First-principles data

[GW (G0W0@r2SCAN)] orthorhombic In₇P₃As₃Sb (#44): calculated E_g = 0.5 eV
[LDA] rhombohedral HfTiFe₃Sb₂ (#160): reciprocal of the direction-averaged inverse hole effective mass = 0.599 m_0
[PBEsol] Ti2PtAl3 (P63/mmc), +3% biaxial strain in the (0001) plane, other dimensions held: D(E) averaged from about 0.4 eV below to about 0.4 eV above E_F = 0.923 states/eV per atom, spin polarisation of the electronic states near the Fermi level = -8.29 %, largest atomic spin magnetic moment = 0.431 μB, half-trace of the in-plane stress tensor (compression negative) = 8.143 GPa
[WC] orthorhombic MgPd₃ (#59), external pressure of 3 GPa: D(E) averaged from about 0.2 eV below to about 0.2 eV above E_F = 0.696 states/eV per atom
[EV93] triclinic Na₄Tl₄As₃P (#1): calculated E_g = 0.0 eV
[r2SCAN] brookite TiO2 (Pbca), +1.5% uniaxial strain along [100], other dimensions held: average distance from each atom to its closest neighbor = 1.899 angstrom, shortest center-to-vertex distance in the O coordination polyhedron = 1.879 angstrom, maximum distance from O to its first-shell neighbors = 2.057 angstrom
[MACE-MPA-0 (machine-learned potential)] rhombohedral Re₃ZrS₄Te₄ (#160): volume per atom = 23 Å³/atom
[HSE06] monoclinic Sr₂CaCl₆ (#12): calculated E_g = 6.0 eV
[SCAN+rVV10] rhombohedral TaNbRuCo₃ (#160) (remark: doubtful): magnetic moment = 0.8 Bohr magnetons per atom
[HSE06] monoclinic In₄AlP₃SbAs (#8), P1 chemical order, 67% hetero-pairs: density ρ = 4.825 g/cc, average distance from each atom to its closest neighbor = 2.527 angstrom, unit cell dimension a = 7.324 angstrom, unit cell dimension b = 21.16 angstrom, c-axis lattice parameter = 7.323 angstrom, lattice parameter β (conventional cell) = 109.7 deg
[MACE-MPA-0 (machine-learned potential)] orthorhombic Sr₂PbSb₂ (#36): VRH shear modulus G = 13.48 GPa, Hill-averaged Young's modulus = 35.04 GPa, VRH Poisson's ratio = 0.299, longitudinal wave speed c_L in a polycrystal = 2.870 km/s, transverse elastic wave velocity in the polycrystal = 1.536 km/s, Debye temperature from elastic constants = 154.1 K
[PBEsol] tetragonal Ni₆IrPt (#123): magnetic moment = 0.4 Bohr magnetons per atom
[HSE06] tetragonal Cs₂TeCl₄Br₂ (#139): m_e* = 0.62 m_0
[r2SCAN+rVV10] triclinic C₁₂H₁₁Cl₃CoN₆ (#2), external pressure of 1 GPa: calculated E_g = 2.0 eV
[r2SCAN+rVV10] monoclinic Ti₂WSe₆ (#12): density ρ = 6.338 g/cc, average distance from each atom to its closest neighbor = 2.538 angstrom, unit cell dimension a = 16.12 angstrom, unit cell dimension b = 3.458 angstrom, c-axis lattice parameter = 7.520 angstrom, lattice parameter β (conventional cell) = 109.6 deg
[optB88-vdW] hexagonal palladium monogermanide (#194): formation energy = -0.3 eV per atom
[r2SCAN] hexagonal CsSnSb (#186): reciprocal of the direction-averaged inverse hole effective mass = 0.257 m_0, VRH shear modulus G = 13.27 GPa, Hill-averaged Young's modulus = 33.30 GPa, C11 = 39.78 GPa, C12 = 15.89 GPa
[MS-B86bl] hexagonal TiPd₇ (#187): volume per atom = 15 Å³/atom
[PBEsol] rhombohedral NbW₂Mo₃Co₇ (#160), -1.2% biaxial strain parallel to (0001): magnetic moment = 0.1 Bohr magnetons per atom
[PBEsol] rhombohedral Li₇SbO₆ (#146): calculated E_g = 3.7 eV
[PBE] orthorhombic W₃NiB₃ (#63): magnetic moment = 0.0 Bohr magnetons per atom
[DD-RSH-CAM] C10H2F4O2S (P-1), at 4 GPa: calculated E_g = 5.7 eV
[r2SCAN] VZn5Ag2 (I4/mmm), on the lattice of VAu5Ag2 (remark: doubtful): magnetic moment = 0.3 Bohr magnetons per atom
[PBEsol] hexagonal Ti₇P₃ (#186): D(E) averaged from about 0.4 eV below to about 0.4 eV above E_F = 0.951 states/eV per atom